Simulation summary

unsupported 6-cation-layer slab model of the rutile (P42/mnm) SnO2 (101) surface, pristine surface
functional: one-shot HSE06 on r²SCAN+rVV10 orbitals and geometries
remark: not checked against measurements; a one-shot gap may be too wide; the k-mesh can miss a band edge
χ (mean of both faces): 6.02 eV
theoretical band gap (counting any surface states): 2.37 eV

TiAl (P4/mmm), free-standing 0.76 nm diameter [110] nanowire, indices of the four-atom cell, 8 atoms per repeat, as Al4Ti4
functional: PBEsol on rescaled r²SCAN geometries
density of states at the Fermi level: 1.12 states/(eV atom)

bare Mo(110), inhibitor layer of hexafluoroacetylacetone (enol) (bound by Hhfac → C5HO2F6* + ½ H2), 1.54 nm² cell
functional: optB88-vdW//r²SCAN+rVV10
remark: r2SCAN+rVV10 missed its lab check on layers' densities and losses
saturation coverage, until sites run out or further molecules gain over 2.0 eV less than the first: 2.6 molecules per nm²

gaseous Mo(NtBu)(NMe2)2⁺, doublet, cation of: (tert-butylimido)bis(dimethylamido)molybdenum
functional: ωB97X-D3(BJ)
net Hirshfeld charge on the Mo atom: 0.78 e
Hirshfeld charge on the NtBu ligand: 0.02 e
net Hirshfeld charge of each dimethylamido group: 0.10 e
Hirshfeld spin density on Mo: 1.05
Hirshfeld spin on the t-butylimido ligand: -0.02
Hirshfeld (stockholder) spin population of each dimethylamido moiety: -0.01

amorphous In2O3, In atom (bonded to 4 O; to 5 O without the defect; 2.92 Å from the defect) at interstitial H (charge -1; as H on metal; nearest metals In at 1.9 Å, In at 2.0 Å, In at 2.9 Å, In at 3.1 Å and In at 3.1 Å)
functional: LAK on r²SCAN geometries
remark: such values missed their lab check, which had only other elements; a learned potential made the glass; usually not the lowest form at this charge; the sign means little, as η is near 1
quadrupole coupling constant C_Q of ¹¹⁵In: -111 MHz

rock-salt zirconium nitride, N-vacancy-assisted migration of N-site S, path: the lowest for long-range travel
functional: r²SCAN
remark: a rival form or path lies close; not checked against measurements
migration volume (positive if pressure raises the barrier): 3.8 Å^3
biaxial strain sensitivity of the activation energy for migration, (001) plane, tension positive, signed minimum over orientations: -402 meV/%
maximum ∂E_m/∂ε_biax over orientations, (001) plane, tensile strain positive: 52 meV/%
smallest signed change in migration barrier per unit tensile strain over all orientations, uniaxial stress along [100]: -166 meV/%
highest change in migration barrier per unit tensile strain over all orientations, uniaxial stress along [100]: 209 meV/%

isolated neutral Ti–Zn atom pair, lowest state found, referenced to the free atoms
functional: scalar-relativistic MP2
remark: not checked against measurements
pair potential V(r) at r = 1.8 Å: 4.054 eV
pair potential V(r) at r = 2 Å: 1.915 eV
pair potential V(r) at r = 2.2 Å: 0.882 eV
pair potential V(r) at r = 2.4 Å: 0.433 eV

GaN (gallium nitride) (P63mc), hexagonal wurtzite, shear plane (0001), shear direction [1-100], cell otherwise free to deform
functional: GGA-PBEsol
true shear stress at a shear strain of 1.4%: 1.28 GPa
true shear stress at a shear strain of 3.5%: 3.18 GPa
true shear stress at a shear strain of 7%: 6.25 GPa
true shear stress at a shear strain of 10.5%: 9.13 GPa
true shear stress at a shear strain of 14%: 11.7 GPa
true shear stress at a shear strain of 17.5%: 14.1 GPa

gas-phase dissociative electron attachment e⁻ + BF3(SMe2) → BF2(SMe2)⁻ (as loosely held pieces) + F
functional: B2GP-PLYP-D3(BJ)//ωB97X-D3(BJ)
remark: not checked against measurements
thermodynamic threshold energy at 0 K: 6.32 eV

NH2/Ni(111), clean surface, adsorbed as the whole molecule, 1.20 per square nanometre
functional: rev-vdW-DF2
remark: the same calculation in r2SCAN+rVV10 missed its lab check
adsorption energy (negative if bound): -3.01 eV

non-crystalline In-Zn oxide of metal composition In:Zn = 1:1, Zn atom (bonded to 4 O at 1.91 to 2.06 Å), undefected host, quenched structure no. 3
functional: LAK on r²SCAN geometries
remark: such values missed their lab check; a learned potential made the glass
⁶⁷Zn NMR quadrupolar coupling parameter C_Q: -17.8 MHz

bare Ru(0001), methoxo(methyl)bis(methylcyclopentadienyl)hafnium adsorbed on a full inhibitor layer of trimethoxy(propyl)silane (bound by Si(nPr)(OMe)3 → SiC6H15O3* + ½ H2; 1.9 per nm²), less one molecule per cell,, 1.57 nm² cell
functional: transition-state theory on optB88-vdW//r²SCAN+rVV10
remark: not checked against measurements; with estimated vibrations
Arrhenius E_des for intact molecular desorption at 250 °C: 1.73 eV
log10(k_des/s⁻¹) for molecular desorption at 150 °C: 0.7
log10(k_des/s⁻¹) for molecular desorption at 250 °C: 4.7
log10(k_des/s⁻¹) for molecular desorption at 350 °C: 7.3

palladium replacing one host atom in the outermost plane of the iridium (111) surface
functional: rev-vdW-DF2
vertical offset of Pd above the highest atoms of the clean substrate: 0.14 Å
off-centre displacement of the palladium atom: 0.14 Å
closest palladium–iridium contact distance: 2.77 Å
partial charge on Pd from Bader analysis: -0.02 e
maximum host-atom displacement: 0.04 Å

Al–O bond-breaking step in the wet etching of Al2O3 (modeled by the Al(OH)2(H2O)-OAl(OH)2(H2O) cluster) by aqueous HO2⁻ with retention of the etchant's O–O bond, 3 extra explicit H2O, [etchant] = 1 M, incoming ligand coordinates to the metal first
functional: PBE0-D3(BJ)/SMD//B3LYP-D4
remark: this method missed its lab check; includes the metal's uptake of water; the metal may hold too few waters; forms with a further bridge, which can be much lower, were left out
G_rel of the product complex (25 °C, reference: infinitely separated reactants): -36.5 kJ mol⁻¹

the reaction Al(CH3)3Cl* → Al(CH3)2Cl* + CH3* on Al/Sc-terminated Al3Sc(111)
functional: RPBE//rev-vdW-DF2
remark: this method puts whole depositions too far uphill; an adsorbate has partly split
ΔE of reaction with adsorbates at infinite separation: -0.48 eV

isolated neutral Li–In atom pair, lowest state found, V(r)/(Z_1Z_2e²/4πε_0r)
functional: scalar-relativistic r²SCAN
remark: not checked against measurements
Coulomb screening function at an internuclear distance of 0.1 Å: 0.465
Coulomb screening function at an internuclear distance of 0.125 Å: 0.401
Coulomb screening function at an internuclear distance of 0.15 Å: 0.350
Coulomb screening function at an internuclear distance of 0.2 Å: 0.277
Coulomb screening function at an internuclear distance of 0.25 Å: 0.223
Coulomb screening function at an internuclear distance of 0.3 Å: 0.179

amorphous In-Ga-Zn oxide (In:Ga:Zn = 2:1:1), Zn atom (bonded to 5 O; 3.57 Å from the defect) at interstitial H (charge -1; as H on metal; nearest metals In at 1.8 Å, In at 2.3 Å, Zn at 2.4 Å, Zn at 3.0 Å and Zn at 3.1 Å)
functional: LAK on r²SCAN geometries
remark: such values missed their lab check; a learned potential made the glass; usually not the lowest form at this charge
⁶⁷Zn NMR quadrupolar coupling parameter C_Q: -26.0 MHz

an N dangling bond (backed by two Al and one Ga) with added H near the interface of SiO2 on the polar faces of Al0.25Ga0.75N, 1.0 Å into the Al0.25Ga0.75N from interface 2, the N face, (000-1), of Al0.25Ga0.75N against SiO2
functional: r²SCAN
remark: one site in one model; a lower structure may be missing; not checked against measurements
binding energy (positive if bound) relative to interstitial H 4.8 Å into the Al0.25Ga0.75N (Fermi level at the VBM of Al0.25Ga0.75N): 1.96 eV
binding energy (positive if bound) relative to interstitial H 4.8 Å into the Al0.25Ga0.75N (Fermi level at mid-gap of Al0.25Ga0.75N): 3.23 eV
binding energy (positive if bound) relative to interstitial H 4.8 Å into the Al0.25Ga0.75N (Fermi level at the CBM of Al0.25Ga0.75N): 2.13 eV

[TeO2F(OH)3]2- in aqueous media, six-coordinate octahedral, total spin 0
functional: ωB97M-V/SMD//B3LYP-D4 with no outer waters
Te IAO atomic charge: 2.78 e
q_IAO(F ligand): -0.70 e
⟨q_IAO(O_oxo)⟩: -1.19 e
mean partial charge per coordinated hydroxide in the intrinsic atomic orbital basis: -0.57 e
IAO charge on the most positive H: 0.393 e

wurtzite AlN:Si with 6.25% cation-site substitution and 2.08% of cation sites vacant for charge compensation, (0001) film, ε_xx = ε_yy = +1%, single SQS cell (Al44Si3N48)
functional: LDA
remark: the same calculation in r2SCAN+rVV10 missed its lab check
ε_∞ perpendicular to c: 4.50
electronic dielectric constant along [0001]: 4.69

the gas-phase ion-pair formation e⁻ + W(NH2)3 → W(NH2)2⁺ + NH2⁻ + e⁻
functional: r²SCAN-D4//ωB97X-D3(BJ)
remark: not checked against measurements
thermodynamic threshold energy at 0 K: 9.88 eV

the aqueous cleavage of the Si-N bond of Si(NHSiH3)(OH)2-NHSiH3 (a cluster model of silicon nitride) by F⁻, 3 further explicit waters, etchant at 1 mol/L, associative path
functional: ωB97M-V/SMD//B3LYP-D4
remark: this method missed its lab check
electronic energy ΔE of the product complex referenced to the free reactants: -66.4 kJ mol⁻¹

baddeleyite-type hafnium oxide, Ba_Hf, net spin moment: 1 μB for charge -1, 0 μB for charge -2
functional: HISS
remark: one charge is never the lowest (negative U); such barriers missed their lab check, and real ones can be far lower
classical electron capture barrier at charge -1 from the configuration coordinate diagram: 0.95 eV
nonradiative electron capture barrier in the Marcus approximation, charge state -1 before capture: 1.41 eV

gas-phase dissociation Ru(allyl)(CO)3⁻ → Ru(allyl)(CO)2⁻ + CO
functional: ωB97M-V//ωB97X-D3(BJ)
remark: not checked against measurements
D(0 K): 1.36 eV

amorphous phase of In-Ga-Zn-O with 5:1:6 cation stoichiometry, O atom (of a hydroxyl; neighbours Zn at 2.12 Å (which has 4 O), Zn at 2.18 Å (4 O), In at 2.22 Å (5 O); H at 0.972 Å; 0.97 Å from the defect) at interstitial H (charge +1; as a hydroxyl; nearest metals Zn at 2.5 Å, Zn at 2.6 Å, In at 2.7 Å, In at 3.0 Å and Zn at 3.3 Å)
functional: r²SCAN with a full core hole
remark: such values missed their lab check; a learned potential made the glass
O K-edge absorption onset shift relative to the same atom without the defect: 1.73 eV
centre-of-gravity shift of the O K-edge absorption spectrum with respect to the same atom in the defect-free cell: 0.62 eV

reaction Ni(Cp)* → Ni* + (Cp)* on Al/Ni-terminated NiAl(110) precovered with 12.8 Al per nm², surface cell area 0.94 nm²
functional: RPBE//rev-vdW-DF2
remark: this method puts whole depositions too far uphill; the surface itself rearranges
ΔE of reaction with adsorbates at infinite separation: -0.39 eV

individual Nb atom on free-standing graphene with a pore-6 defect (six atoms of one ring removed) and 6 N substitutionals on the rim sites
functional: rev-vdW-DF2 on r²SCAN+rVV10 geometries
remark: the same calculation in r2SCAN+rVV10 missed its lab check
−ΔE_ads at the most stable site, relative to the free atom: 7.09 eV
energy of the lowest-energy site referenced to the adatom on the pristine sheet: -5.62 eV

α-quartz SiO2(0001) with 9.7 geminal silanols per nm², ordered monolayer of the aminosilane C15H35NOSi (O-H* + R-SiMe2(NMe2) → O-SiMe2R* + HNMe2, R = 11-hydroxyundecyl), 2.44 molecules per nm², 2 per cell
functional: BEEF-vdW on rev-vdW-DF2 geometries
remark: not checked against measurements
ΔE_rxn per molecule (vs uncoated surface + gas, negative if favourable): -1.20 eV

NH2/NH-terminated amorphous Si3N4 (4.3 NH2/nm², 4.3 NH/nm²), reaction [C11H19O2]* + Ru(tmm)(CO)3 → [C11H19O2]Ru(tmm)(CO)2* + CO (Ru(tmm)(CO)3 = tricarbonyl(trimethylenemethane)ruthenium) at a full inhibitor layer of 2,2,6,6-tetramethyl-3,5-heptanedione (enol) (bound by Hthd + NH2* → C11H19O2* + NH3; 1.7 per nm²), less one molecule per cell,, 1.16 nm² supercell
functional: optB88-vdW//r²SCAN+rVV10
remark: not checked against measurements; its edge-sharing tetrahedra may be unusually reactive; one patch of a glass that a learned potential made; the reference layer relaxed to a lower form; the slab has a lower form
ΔE, separated reactants → adsorbed products: 0.95 eV
reaction energy between isolated reactants and isolated products: 0.97 eV

the aqueous half-reaction [Cu(C6H4NO2)(H2O)4]⁺ + e⁻ ⇌ [Cu(C6H4NO2)(H2O)] + 3 H2O, ligand, in any protonation state: picolinate
functional: r²SCAN-D4/SMD//B3LYP-D4 with no outer waters and a literature proton hydration energy
remark: the same calculation in ωB97M-V/SMD missed its lab check; the method's mean absolute error on like measurements is 0.26 V; a structure keeps a stray imaginary mode
standard reduction potential E° versus the standard hydrogen electrode: 0.01 V

non-crystalline Ga-Zn oxide of metal composition Ga:Zn = 1:5, O atom (bonded to 1 Ga and 3 Zn; 3.13 Å from the defect) at interstitial H (charge -1; as a hydroxyl; nearest metals Zn at 2.5 Å, Zn at 2.5 Å, Zn at 2.6 Å, Zn at 2.6 Å and Zn at 3.1 Å)
functional: r²SCAN
remark: not checked against measurements; a learned potential made the glass; metals trap two of the electrons, and in HSE06 such forms are almost never as stable as charge +1; includes a lasting rearrangement of the glass; without the cell's charged background, about 0.2 eV higher per unit of positive charge; with the core hole its sign may differ
initial-state contribution to the O 1s binding energy shift from the average over O atoms in the defect-free film: -0.22 eV
initial-state ΔBE(O 1s) vs. the same atom without the defect: -0.60 eV

H at an interstitial site in amorphous In-Ga-Zn oxide (In:Ga:Zn = 1:1:2 at. ratio), E_F at the CBM, referenced to ½H2
functional: HISS
remark: a learned potential made the glass; not checked against measurements
sample-to-sample standard deviation of the lowest-energy-site formation energy, charge state +1: 0.12 eV
std. dev. over samples of E_form at the lowest-energy site (charge -1, hydride sites only at charge -1): 0.23 eV